Computed values

Calculations on Cu2BeI4 in I-42m with PBEsol yield an ε(0) of 6.6. With LDA, we obtain for Ca4SeTe3 in Cmmm (remark: doubtful) an ε(0) of 12.8. With PBEsol, we obtain for GaAl3Zn4As4O4 in P1 (remark: doubtful) an ε(0) of 15.7. With r2SCAN, we obtain for NaGaGeSe2S2 in C2 an ε(0) of 8.2. With LDA, we obtain for ordered Rb2Te0.5Se0.5 in P4/mmm an ε(0) of 5.8. With PBEsol, we obtain for Mg2GaBiO6 in R3 an ε(0) of 14.0. Calculations on K4H2SeSI2 in Pm with r²SCAN+D3(BJ)-ATM yield an ε(0) of 5.4. With r2SCAN, we obtain for BaFBr in Pnma an ε(0) of 6.2. Measurements on unstrained Si3N4 (β, P63/m) find a static permittivity of 7.9 (ceramic, 298 K). With PBEsol, we obtain for β-trisilicon tetranitride in P63/m (-1.5% [11-20] uniaxial strain) an ε(0) of 8.3. With r²SCAN+D3(BJ), we obtain for PdZrSrBaO6 in F-43m an ε(0) of 26.7. Calculations on MgBeGe2As3P in P1 with PBEsol (remark: doubtful) yield an ε(0) of 14.6. Calculations on gallium orthoniobate (GaNbO4) in P2/c with r2SCAN yield an ε(0) of 24.9. Calculations on BiSrPO6 in P312 with r²SCAN+D3(BJ) yield an ε(0) of 11.6. Measurements on LiInSe2 (orthorhombic, Pna21) find a static permittivity of 8.5. Calculations on chalcopyrite LISe with r²SCAN+D4 yield an ε(0) of 8.2. Calculations on ZnCd2Al2S6 in P1 (on the lattice of ZnCd2Al2Se6) with PBEsol yield an ε(0) of 9.9. With PBEsol, we obtain for Na2KPO4 in I-42m an ε(0) of 7.0. Experiment gives TlI (Cmcm) a static permittivity of 20.4 (temperature doubtful, printed as about 20 K). With PBEsol, we obtain for NaCl-type thallous iodide an ε(0) of 17.8. Calculations on AlZn2AgSe4 in I-42m with PBEsol (remark: doubtful) yield an ε(0) of 10.2. With r2SCAN, we obtain for TaBiO5 in C2/c (on the lattice of VBiO5) an ε(0) of 9.7. Experimentally, CaGeO3 (perovskite, Pnma) has a static permittivity of 25 (approximate, decompressed high-pressure phase, infrared reflectivity). Calculations on calcium metagermanate perovskite in Pnma (biaxially strained by -0.75% in the (100) plane) with PBEsol yield an ε(0) of 18.2. With PBEsol, we obtain for Lu2Ag2Se3S in Cm (at 2 GPa) an ε(0) of 15.4. Calculations on Ga2AgLiSe4 in I-4 with PBEsol (remark: doubtful) yield an ε(0) of 10.2. With r2SCAN, we obtain for BaBO3 in P1 (4.5 GPa) an ε(0) of 8.1. Calculations on NaLiHfF6 in P312 with PBEsol yield an ε(0) of 8.8.